Simulation summary

| compound | case | method | remark | result |
|---|---|---|---|---|
| (10-11) twin boundary in WC-type WC | - | PBEsol + Landauer transport | the same calculation in r2SCAN missed its lab check on pure metals' clean boundaries | areal resistance 3.44 fΩ m²; average probability of electron reflection 51.1 %; area-normalized Landauer conductance 0.1485 ×10¹⁵ S/m² |
| TiI₄* + SiI₃* -> TiI₃* + SiI₄* on Si-terminated C54-TiSi₂ (111) | - | r²SCAN+rVV10//rev-vdW-DF2 | the same calculation in rev-vdW-DF2 missed its lab check; close to its periodic image, so may depend on the cell's size | activation energy Ea (reference: reactants adsorbed separately) 0.75 eV |
| gas-phase reaction TaCl4(NiPr2) → TaCl4(NHiPr) + propene | - | PBE0-D3(BJ) | not checked against measurements | heat of reaction at 298 K (ΔH, negative if exothermic) 77.6 kJ/mol; reaction entropy at 298 K and 1 bar 196 J/(mol K) |
| gas-phase reaction Al(N(CH3)2)2(acac) → Al(N(CH3)2)(acac) + N(CH3)2 | acac: acetylacetonate | ωB97M(2)//PBE0-D3(BJ) | not checked against measurements | ΔH_rxn at 298 K 370.8 kJ/mol |